Computed values

reaction Al(CH3)3* → Al(CH3)2* + CH3* on Al-terminated RuAl(100) precovered with 1.9 chd per nm², 1.61 nm² cell, chd: 1,3-cyclohexadiene by rev-vdW-DF2 → length of the breaking Al-C bond in the transition state 3.68 Å, magnitude of the TS imaginary frequency with the slab atoms held fixed 196 1/cm, net adsorbate charge at the transition state from Bader analysis -0.40 e, ZPVE correction to the forward barrier height -0.06 eV